DFT results

amorphous In-Ga oxide (In:Ga = 1:5), H atom (neighbours Ga at 1.61 Å (which has 3 O), In at 2.33 Å (4 O); nearest O at 2.37 and 2.56 Å) at an O vacancy with one H 2.8 Å away (charge 0; as H on metal; the missing O was bonded to 1 In and 2 Ga; the metals nearest to the vacant site are Ga at 2.1 Å, In at 2.2 Å, Ga at 2.6 Å, In at 2.8 Å and Ga at 3.2 Å) / HSE06 on r²SCAN geometries (remark: a learned potential made the glass; this form is never the stable one in HSE06) / integrated s spin density within the atom's PAW sphere: 0.006 electrons
Al replacing Si near the interface of SiO$_{2}$ on the polar Al$_{0.25}$Ga$_{0.75}$N surfaces, 5.7 Å into amorphous SiO$_{2}$ from interface 2 (N face, (000-1), of Al$_{0.25}$Ga$_{0.75}$N), site bonded to 4 O / HISS (remark: one site in one model; includes a wider rearrangement of the stack; involves a charge at which the stack's own anions bond to each other; not converged with the cell's size; the same calculation in HSE06 missed its lab check) / effective correlation energy U_eff at charge state +1: -0.12 eV
barium titanium oxide (P4mm), tetragonal perovskite structure, shear on the (010) plane in the [101] direction, all other stress components relaxed / HSE06 on r²SCAN geometries (remark: in r2SCAN the structure is unstable, or nearly so, even before it's strained; the structure may change to another form before the highest stress; on a coarse k-mesh that may miss the band edges) / band-gap energy at the highest point of the r2SCAN stress–strain curve: 3.79 eV
ordered Sc$_{0.125}$Al$_{0.875}$N (Cm), Re$_{Al}$ defect, alloy with ordered site occupancy, 2a crystallographic site with 4 adjacent nitrogen atoms, 1.91 Å away on average / r²SCAN with HSE06 band edges (remark: spin-orbit coupling matters here, and is left out; less sure for a partly filled d or f shell; a charge may not be stable; an unsure finite-size correction; the carriers may be the host's own; the host's gap may be too narrow) / ε(4+/3+) − E$_{v}$: 0.29 eV / E$_{c}$ − ε(4+/3+): 5.05 eV
Al$_{2}$O$_{3}$/Al$_{0.25}$Ga$_{0.75}$N(0001) interface, Ga atom (bonded to 3 N at 1.97 to 2.02 Å; 1.9 Å from the defect's centre; 3.4 Å into the Al0.25Ga0.75N from the interface at the Ga face (0001) of Al0.25Ga0.75N) at an N vacancy (charge 0; spin moment 1 μB; 4.0 Å into the Al0.25Ga0.75N from the interface at the Ga face (0001) of Al0.25Ga0.75N) in a stack / DFT-HSE06 (remark: one small model of the interface; the glass has partly ordered) / net charge on Ga from ground-state IAO population analysis: 0.54 e
freestanding (110)-oriented film of rocksalt ZnO (Fm-3m, 10 cation layers thick), 2×2 surface unit cell, area 51 Å², H$_{2}$O adsorbed on both sides, 5 on each / r²SCAN+rVV10 (remark: not checked against measurements; some molecules are loosely bound and turn easily; sensitive to the arrangement of H; the k-mesh can miss a band edge) / E$_{ea}$ relative to the bulk conduction-band edge (mean of both sides): 3.74 eV
Ti$_{2}$AlC (P6$_{3}$/mmc), Nb$_{Al}$ defect / optB86b-vdW on r²SCAN geometries (remark: not checked against measurements) / Nb impurity formation energy, referenced to bulk Nb and bulk Al: 1.74 eV
β-silicon nitride, Si$_{N}$-Ge$_{Si}$ complex, lowest-energy configuration for each charge state / DFT-r2SCAN (remark: not checked against measurements) / lowest eigenvalue of the elastic dipole tensor in charge state -1, with the Fermi level at the VBM (positive for lattice expansion): 4.0 eV / elastic dipole P$_{mid}$ (intermediate eigenvalue, positive for outward expansion of the crystal), charge -1, E$_{F}$ = VBM: 24.3 eV / P$_{1}$ in the -1 charge state for E$_{F}$ = E$_{v}$ (elastic dipole principal values ordered P$_{1}$ ≥ P$_{2}$ ≥ P$_{3}$, positive for dilatation of the crystal): 32.8 eV
S adatom on free-standing monolayer InSe / DFT-HSE06 / thermodynamically stable charge state with the Fermi level at mid-gap: 0.00 e / only stable charge state: 0.00 e
zircon-type ZrSiO$_{4}$, Al$_{Si}$ defect, charge 0, spin 1/2, about Cs symmetry, nucleus: Si with 4 O at 1.62 to 1.63 Å, 3.55 Å from the atom with the most spin, mean of 2 alike / DD-PBE0 on HSE06 geometries (remark: a lower, rearranged state exists) / Voronoi spin population of the atom: 0.000 electrons
theta-aluminium oxide (C2/m), Mg$_{Al}$-Hf$_{Al}$ complex, charge -1, spin 1/2, on the Al site with 6 O at a mean 1.93 Å and the Al site with 6 O at a mean 1.93 Å, about C1 symmetry, nucleus: O with 2 Al at 1.75 to 1.82 Å and 1 Hf at 2.05 Å, 2.05 Å from the atom with the most spin / DFT-HSE06 / Fermi contact hyperfine coupling a$_{iso}$ of ¹⁷O: -31.3 MHz / uniaxial hyperfine constant b of the oxygen-17 nucleus (A∥ = a + 2b): -8.42 MHz / nuclear quadrupole coupling constant of ¹⁷O: -1.26 MHz / asymmetry parameter η: 0.32 / Voronoi spin population of the atom: 0.079 electrons / PAW-sphere s spin population of the atom: 0.003 electrons
reaction Mo(CH2CHCH2)Cp(CO)2* + O* → Mo(CH2CHCH2)(CO)2* + cyclo[CH(O)CHCHCHCH]* on Mo(110) precovered with 4.6 O per nm², periodic surface cell of 1.75 square nanometres / rev-vdW-DF2 (remark: the barrier may be too low, as DFT didn't follow the whole path; DFT didn't follow the whole path) / Mo-C bond length in the transition state (breaking bond): 3.17 Å / C-O separation at the saddle point for the nascent bond: 1.45 Å / ν‡ (magnitude of the imaginary frequency, fixed slab): 48 cm⁻¹ / Q$_{ads}$^TS (Bader, net): -3.35 e / ZPE correction to the forward barrier: -0.06 eV
clean rhenium (0001) surface, ordered monolayer of the thiol C8H18S (R-SH → RS* + ½ H2, R = octyl), 4.36 molecules/nm², 2 per cell / optB88-vdW on rev-vdW-DF2 geometries (remark: this kind of calculation missed its lab check; such changes were mostly too negative; noisy by about 0.05 eV) / ΔWF upon coating: -1.85 eV
NiSi (Pnma), interstitial P, another low site, P takes a site of Si and pushes that atom out, P next to 5 Ni and 2 Si, one Si atom moved from its own site to a site of Ni, host Ni displaced off the lattice sites, 0.29 Å from the nearest ideal Si site / PBEsol on rescaled r²SCAN geometries (remark: not checked against measurements; the lowest interstitial has a host atom off its site, which may take a high barrier to reach) / E − E$_{min}$, E$_{min}$ being r2SCAN's most stable P site (5 Ni and 2 Si neighbours, one Si on an Ni site, host Ni off its ideal sites), without zero-point correction: 0.14 eV
Rh(111) + 8.0 Cl/nm² (adsorbed on the bare surface), removal of one surface atom as RhCl(g), in-plane supercell area: 0.75 nm2 / rev-vdW-DF2//r²SCAN+rVV10 (remark: not checked against measurements; an upper bound; r2SCAN+rVV10's magnetism here may be an artefact) / removal energy at the easiest site found, with any ligands taken from the surface: 5.97 eV
the aqueous oxidation of the Al-Sb bond of Al(OH)2(H2O)-SbH2 (a cluster model of AlSb) by H2O2, 3 further explicit waters, etchant at 1 mol/L, multistep oxidation / LC-ωPBE-D3(BJ)/SMD//B3LYP-D4 (remark: this method missed its lab check; the change with temperature is unreliable; the metal has fewer neighbors than in many solids, so may react far more easily than its film; the metal may hold too few waters; ωB97M-V's barriers on metals are below measured ones) / log10 k (Eyring, per bond, k in s⁻¹, 80 °C, 1 M etchant): 3.1
gas-phase dissociative ionization e⁻ + ScH(OiPr)2 → ScH(OiPr) + OiPr⁺ (rearranged) + 2 e⁻ / PBE0-D3(BJ)//ωB97X-D3(BJ) (remark: not checked against measurements) / thermochemical threshold at 0 K: 10.58 eV
antimonselite (antimony(III) selenide), Li$_{i}$ defect, Δμ$_{i}$ = 0 for all elements, relative to the elemental phases / rev-vdW-DF2 with HSE06 band edges (remark: a lower state may be missing; not checked against measurements) / formation energy with the Fermi level at midgap: -1.48 eV / equilibrium charge state for a mid-gap Fermi level: 1 e
RuTi (Pm-3m), gold diffusion by exchange with a vacancy, substituting for Ti, as a complex with a vacant Ti site / RPBE on r²SCAN geometries (remark: not checked against measurements; may not be converged with the cell's size) / solute–vacancy binding energy (positive = attractive): -0.31 eV
bare anatase TiO2(101), surface Ti atom (bonded to 5 O, and to N of the adsorbate; 0.6 Å below the adsorbate-free surface's top heavy atom) beside intact adsorbed SiMe3(NMe2), coverage 0.86 per nm² / PBEsol ΔSCF on r²SCAN+rVV10 geometries (remark: its lab check passed, but had no case like this; its calibration, in a metal, may not carry over; less sure, as electrons probably drifted into a level that the hole pulls down; less sure for a transition metal in a compound) / binding energy E$_{b}$ of the titanium 2p3/2 level with respect to the vacuum level of the surface without adsorbates (calibrated to one measured line): 462.93 eV
MoO$_{2}$Br$_{2}$* → MoO$_{2}$Br* + Br* elementary reaction on Si-terminated Mo$_{3}$Si ((110) facet) with an Br precoverage of 7.4 per nm², periodic surface cell of 1.35 square nanometres / harmonic transition-state theory on RPBE//rev-vdW-DF2 (remark: only an estimate, as no saddle converged; may be too fast, as any rise to the separated fragments isn't counted; the reactant is unbound in this method, so this means little) / log10 of the forward rate constant in s⁻¹ at 200 °C: -28.8 / log10 of the forward rate constant in s⁻¹ at 300 °C: -22.0 / log10 of the forward rate constant in s⁻¹ at 400 °C: -17.3
polar orthorhombic (Pca21) HfO2 with Ca on 3.12% of the cation sites and Ta on 6.25% of the cation sites, stress-free, one quasi-random Hf29Ta2CaO64 cell / r²SCAN+rVV10 / mean static dielectric constant at fixed strain: 21.5 / static dielectric constant for E ∥ a (long axis), clamped cell: 19.2 / low-frequency dielectric constant along [010], clamped cell: 23.6 / clamped static relative permittivity along the polar axis c: 21.6
aqueous Si-O scission with H$_{3}$PO$_{4}$ as the etching species (Si(OH)F$_{2}$-OSiH$_{3}$ cluster for SiO$_{2}$), 1 further explicit water, etchant at 1 mol/L, associative path / ωB97M-V/C-PCM//B3LYP-D4 (remark: this method missed its lab check; the change with temperature is unreliable) / log10 k (Eyring, per bond, k in s⁻¹, 80 °C, 1 M etchant): 2.5 / log10 k (Eyring, per bond, k in s⁻¹, 160 °C, 1 M etchant): 2.7
rhombohedral perovskite lanthanum aluminum oxide, Nb$_{Al}$ defect / DFT-HSE06 (remark: less sure for a partly filled d or f shell; r2SCAN misplaces the host's 4f levels; the host's gap may be too narrow) / ε(2+/+) − E$_{v}$: 3.94 eV / E$_{c}$ − ε(2+/+): 1.54 eV / ε(+/0) − E$_{v}$: 4.49 eV / E$_{c}$ − ε(+/0): 0.99 eV / ε(0/-) − E$_{v}$: 5.05 eV / E$_{c}$ − ε(0/-): 0.43 eV
the reaction Ni(CH2CHCH2)2* → Ni(CH2CHCH2)* + CH2CHCH2* on Al/Ni-terminated NiAl(110) precovered with 2.1 CH3CH(CH2)CH3 per nm², 0.94 nm² cell / harmonic transition-state theory on optB88-vdW//rev-vdW-DF2 (remark: the same calculation in rev-vdW-DF2 missed its lab check on clean surfaces' barriers; may be too fast, as any rise to the separated fragments isn't counted) / log10 of the forward rate constant in s⁻¹ at 200 °C: 13.0 / log10 of the forward rate constant in s⁻¹ at 300 °C: 13.1 / log10 of the forward rate constant in s⁻¹ at 400 °C: 13.1 / common logarithm of the reaction probability per surface collision from the gas phase at 300 °C, layer blocking not included: 0.0
Si vacancy near the HfSiO$_{4}$/Si(001) interface, depth 1.8 Å into Si measured from interface 1, the upper Si(001) face facing HfSiO$_{4}$, site bonded to 4 Si, Fermi energy at the Si VBM, μ_Si referenced to Si / HISS (remark: one site in one model; the defect moves or rebonds away from this site; not converged with the cell's size; not checked against measurements) / formation energy of the -2 charge state: 5.61 eV
Os$_{2}$Al$_{3}$ (I4/mmm), freestanding NW (wire axis ∥ [100], D = 0.63 nm), modeled as a periodic Al$_{4}$Os$_{3}$ cell of 7 atoms / DFT-r2SCAN / bond deficit of the ideal cut normalised to the bulk bond count (r$_{cut}$ = 3.2 Å): 41 % / undercoordinated atom fraction (as cut, before relaxation): 100 %
rutile GeO2 (P42/mnm), Y on Ge's site, charge 0, spin 1/2, about Cs symmetry, nucleus: O with 2 Ge at 1.93 to 1.96 Å and 1 Y at 2.30 Å, with the most spin / DD-PBE0 on HSE06 geometries / Fermi contact hyperfine coupling a$_{iso}$ of ¹⁷O: -51.0 MHz / uniaxial hyperfine constant b of the oxygen-17 nucleus (A∥ = a + 2b): -121 MHz / nuclear quadrupole coupling constant of ¹⁷O: -12.0 MHz / Voronoi spin population of the atom: 0.792 electrons
hafnium- and carbon-doped cubic rocksalt Al$_{0.67}$Sc$_{0.33}$N (8.33% of cation sites and 8.33% of anion sites, respectively), fully relaxed, single Al$_{28}$Sc$_{16}$Hf$_{4}$C$_{4}$N$_{44}$ SQS / DFT-PBEsol (remark: the same calculation in HSE06 missed its lab check) / theoretical band gap (counting any defect levels): 0.51 eV
the reaction dmap* → CH3N(CH3)CH2C(CH3)O* + H* on Al/Cu-terminated η2-CuAl(001) (axes b < c < a), dmap: 1-dimethylamino-2-propoxide / RPBE//rev-vdW-DF2 (remark: not checked against measurements) / reaction energy with each species adsorbed separately: 0.37 eV
transition state for the gas-phase ligand-exchange reaction RhCl3 + SiH2Cl2 → RhHCl2 + SiHCl3, triplet path / ωB97X-D3(BJ) / breaking Rh–Cl bond length: 2.34 Å / Mayer bond order (MBO) of the Rh–Cl bond being broken: 0.63 / breaking Si–H bond length: 2.32 Å / Mayer bond order (MBO) of the Si–H bond being broken: 0.07 / forming Rh–H bond length: 1.52 Å / Mayer bond index for the forming Rh-H bond: 0.84
P-substituted ZnTe (F-43m, 3.12% P occupancy on the Te site, 5.6×10²⁰ cm⁻³), periodically arranged neutral impurities, cell dimensions from r2SCAN+rVV10 for the undoped crystal, no spin-orbit interaction / TASK on r²SCAN geometries (remark: the same calculation in HSE06 missed its lab check) / theoretical bandgap shift of the undoped host with the same number of holes and a uniform compensating background: 0.012 eV / increase in the optical gap ΔE$_{g}$,opt (undoped host, equal hole density in jellium): 0.293 eV / optical effective mass for the same hole doping modelled by a uniform neutralising background instead of dopants: 0.520 m₀ / unscreened plasmon energy of the undoped host at matched hole density in a homogeneous neutralizing background: 1.21 eV